Q: What does PBEsol + harmonic transition-state theory on rescaled r2SCAN geometries and vibrations give for He migration by the interstitial mechanism in RuO2 [P42/mnm] (in the slowest direction, within the (001) plane) (remark: not checked against measurements; run without spin, though r2SCAN would give the crystal moments; rough, as the barrier is comparable to kT)?
A: The log₁₀ D (D in m²/s) at 100 °C is -27.2, the log₁₀ D (D in m²/s) at 400 °C is -18.0, the log₁₀ D (D in m²/s) at 800 °C is -13.8, the apparent activation energy of the diffusion coefficient at 400 °C is 1.52 eV and the log₁₀ of the diffusivity prefactor in m²/s at 400 °C is -6.7.

Task: estimate the PBEsol + harmonic transition-state theory on rescaled r2SCAN geometries and vibrations result for migration of the S interstitial in tetragonal NbAl3 [I4/mmm, no. 139] (slowest diffusion direction, almost isotropic) (remark: not checked against measurements; most of the impurity would be trapped at vacancies, so a measured diffusivity would be lower; reaching this path from the most stable site may cost more).
Answer: log₁₀ D (D in m²/s) at 100 °C -21.7, log₁₀ D (D in m²/s) at 400 °C -14.4, log₁₀ D (D in m²/s) at 800 °C -11.1, apparent activation energy of the diffusion coefficient at 400 °C 1.22 eV and log₁₀ of the diffusivity prefactor in m²/s at 400 °C -5.3

Q: What does PBEsol + harmonic transition-state theory on rescaled r2SCAN geometries and vibrations give for migration of the C interstitial in hexagonal Re [P6_3/mmc, no. 194] (transport along [001], the axis of lowest mobility) (remark: the same calculation in r2SCAN missed its lab check on diffusivities)?
A: The log₁₀ D (D in m²/s) at 100 °C is -45.1, the log₁₀ D (D in m²/s) at 400 °C is -27.6, the log₁₀ D (D in m²/s) at 800 °C is -19.5, the apparent activation energy of the diffusion coefficient at 400 °C is 2.91 eV and the log₁₀ of the diffusivity prefactor in m²/s at 400 °C is -5.8.

Q: What does r2SCAN+rVV10 + harmonic transition-state theory on rescaled r2SCAN geometries and vibrations give for migration of the C interstitial in hexagonal TaSi2 [P6_222, no. 180] (in the (001) plane, where transport is slowest) (remark: not checked against measurements; most of the impurity would be trapped at vacancies, so a measured diffusivity would be lower)?
A: The log₁₀ D (D in m²/s) at 100 °C is -16.8, the log₁₀ D (D in m²/s) at 400 °C is -12.0, the log₁₀ D (D in m²/s) at 800 °C is -9.7, the apparent activation energy of the diffusion coefficient at 400 °C is 0.80 eV and the log₁₀ of the diffusivity prefactor in m²/s at 400 °C is -6.0.

Task: estimate the PBEsol + harmonic transition-state theory on rescaled r2SCAN geometries and vibrations result for an excess oxygen atom in a-Pd80Si20 (mean of per-cell values, not corrected for tunneling) (remark: not checked against measurements; for H in metallic glasses such barriers are mostly above the measured ones; a learned potential made the glass; may be off by several orders of magnitude).
Answer: log₁₀(D/m² s⁻¹) at 25 °C -27.5, log₁₀(D/m² s⁻¹) at 100 °C -23.4 and log₁₀(D/m² s⁻¹) at 400 °C -16.0

Task: estimate the RPBE + harmonic transition-state theory on rescaled r2SCAN geometries and vibrations result for migration of the Ar interstitial in tetragonal Ti2N [P4_2/mnm, no. 136] (in the (001) plane, where transport is slowest) (remark: not checked against measurements; one saddle of the network is mostly a move of host atoms, with an assumed prefactor; in at least one functional the barrier is too small to resolve; rough, as the barrier is comparable to kT).
Answer: log₁₀ D (D in m²/s) at 100 °C -37.5, log₁₀ D (D in m²/s) at 400 °C -23.8, log₁₀ D (D in m²/s) at 800 °C -17.4, apparent activation energy of the diffusion coefficient at 400 °C 2.27 eV and log₁₀ of the diffusivity prefactor in m²/s at 400 °C -6.8

Q: What does r2SCAN+rVV10 + harmonic transition-state theory on rescaled r2SCAN geometries and vibrations give for migration of the Br interstitial in orthorhombic Ni2Si [Pnma, no. 62] (Br on the Si site with that atom kicked out in the ground state, along the fastest diffusion direction, [001]) (remark: not checked against measurements; the whole cell distorts with the interstitial, so it may depend much on the cell's size; the small cell strains the interstitial, raising its energy; the small cell strains the saddle, raising its energy; the whole cell distorts at a saddle, so it may depend much on the cell's size; one saddle of the network is mostly a move of host atoms, with an assumed prefactor; an unconverged hop may be higher; a lower path may have been missed; most of the impurity would be trapped at vacancies, so a measured diffusivity would be lower)?
A: The log₁₀ D (D in m²/s) at 100 °C is -19.4, the log₁₀ D (D in m²/s) at 400 °C is -13.9, the log₁₀ D (D in m²/s) at 800 °C is -11.4, the apparent activation energy of the diffusion coefficient at 400 °C is 0.91 eV and the log₁₀ of the diffusivity prefactor in m²/s at 400 °C is -7.1.

Task: estimate the r2SCAN+rVV10 + harmonic transition-state theory on rescaled r2SCAN geometries and vibrations result for migration of the F interstitial in hexagonal Zr [P6_3/mmc, no. 194] (fast-diffusion direction, almost isotropic) (remark: not checked against measurements).
Answer: log₁₀ D (D in m²/s) at 100 °C -25.0, log₁₀ D (D in m²/s) at 400 °C -16.7, log₁₀ D (D in m²/s) at 800 °C -12.8, apparent activation energy of the diffusion coefficient at 400 °C 1.38 eV and log₁₀ of the diffusivity prefactor in m²/s at 400 °C -6.3